According to MACE-MPA-0 (machine-learned potential), an atomically thin sheet of NbTe2 has an average in-plane Young's modulus Y2D of 59.94 N/m.

According to PET-OMat-S+D3(BJ) (machine-learned potential), an atomically thin sheet of ZrSSe has an average in-plane Young's modulus Y2D of 67.63 N/m.

At the revPBE level, an atomically thin sheet of GaTlSSe shows an average in-plane Young's modulus Y2D of 46.10 N/m.

According to DFT (PBE), a sheet of GaS has an average in-plane Young's modulus Y2D of 76.52 N/m.

At the DFT (PBEsol) level, an atomically thin sheet of TiS2 shows an average in-plane Young's modulus Y2D of 81.46 N/m.

At the revPBE level, an atomically thin sheet of InBr shows an average in-plane Young's modulus Y2D of 10.25 N/m.

According to DFT (PBE), an atomically thin sheet of HfSSe has an average in-plane Young's modulus Y2D of 71.49 N/m.

At the DFT (PBEsol) level, an atomically thin sheet of GaInS2 shows an average in-plane Young's modulus Y2D of 67.34 N/m.